Simulation summary

orthorhombic SnPd, (010) surface plane, 7.8 Å thick layer | PET-OMat-S (machine-learned potential) | surface energy per unit area 0.9 J/m²
ilmenite-type ZnGeO<sub>3</sub> (R-3, #148), (11-20) surface plane, 10.0 Å thick layer | LDA (remark: doubtful: it includes the strain energy of another functional's geometry) | surface energy per unit area 1.5 J/m²
Ni<sub>2</sub>CoFe (P4mm, #99), (110) surface plane, 6.9 Å thick layer | LDA (remark: doubtful: it includes the strain energy of another functional's geometry) | surface energy per unit area 3.3 J/m²
Co<sub>4</sub>Fe (C2/m, #12), (001) surface plane, 15.8 Å thick layer | EAM (force field) | surface energy per unit area 2.2 J/m²
PdNi (P-3m1), (10-10) surface, 6.9 Å film | MEAM (force field) | surface energy per unit area 1.3 J/m²
MoWNb<sub>2</sub> (Cmmm, #65), (010) surface plane, 6.8 Å thick layer | GGA-PBE (remark: doubtful: it includes the strain energy of another functional's geometry) | surface energy per unit area 2.6 J/m²
Zn<sub>3</sub>Hg<sub>2</sub>S<sub>4</sub>Se (R3m, #160), (11-20) surface plane, 4.0 Å thick layer | GGA-PBEsol | surface energy per unit area 0.3 J/m²
PbSnTe2 (R-3m), (11-20) surface, 8.9 Å film | SCAN (remark: doubtful: it includes the strain energy of another functional's geometry) | surface energy per unit area 0.2 J/m²
MoN (P6<sub>3</sub>/mmc, #194), (11-20) surface plane, 4.2 Å thick layer | r²SCAN | surface energy per unit area 2.6 J/m²
MgGeO3 (C2/m), (100) surface, 12.4 Å film | GGA-PBEsol | surface energy per unit area 0.4 J/m²
SnCdNa<sub>2</sub>S<sub>4</sub> (I-42m, #121), (001) surface plane, 16.4 Å thick layer | PET-OMat-S (machine-learned potential) | surface energy per unit area 0.6 J/m²
AlMo<sub>3</sub> (Immm, #71), (010) surface plane, 4.4 Å thick layer | PET-MAD-S 1.6 (machine-learned potential) | surface energy per unit area 2.6 J/m²